Compound	Symmetry	System	Theory	Remark	Result
HgCoOSe	P3m1	-	LDA+U	not the ground state	calculated VBM–CBM gap 0.00 eV
Ti3WSi4	Pmmm	-	WC	-	calculated VBM–CBM gap 0.00 eV
Ta3WC2N2	Cm	-	DFT-PBEsol	-	electronic density of states near the Fermi level (within about 0.2 eV) 0.390 states/eV per atom
Hg₅S₄Te	I4̄m2, no. 119	+3% biaxial strain in the (100) plane	MACE-MPA-0 (machine-learned potential)	-	strain energy 11.79 meV/atom; average in-plane stress (σ_xx + σ_yy)/2 (tensile > 0) 2.117 GPa